r2SCAN run on Ta2NiRh3 [C2] finished: DOS within ~0.4 eV of EF = 0.939 states/eV per atom
HISS run on Ta2WCN2 [P1] finished: DOS within ~0.4 eV of EF = 0.092 states/eV per atom
WC run on Ba2AuSn3 [Fmmm] finished: DOS within ~0.4 eV of EF = 0.376 states/eV per atom
HSE06 run on CaHg2 [P6/mmm] finished: DOS within ~0.4 eV of EF = 0.382 states/eV per atom
HSE06+D3(BJ) run on NbMo3S3Se5 [Cm], chlorine-on-sulfur substitution (next to 2 Mo and 1 Nb), sublattice concentration 1/6 finished: DOS within ~0.4 eV of EF = 0.152 states/eV per atom
r²SCAN+SOC run on MgAg5Ga6 [C2/m], neutral vacancy on the gallium sublattice (site 2 of 2), 36-atom supercell finished: DOS within ~0.4 eV of EF = 0.307 states/eV per atom
PBEsol run on MgSc2Pd3 [P4/mmm], neutral vacancy on the scandium sublattice, 24-atom supercell finished: DOS within ~0.4 eV of EF = 0.551 states/eV per atom
LDA (VWN) run on NbRh3 [Pm-3m], Pd substituting for Rh, 16.7% Pd finished: DOS within ~0.4 eV of EF = 0.650 states/eV per atom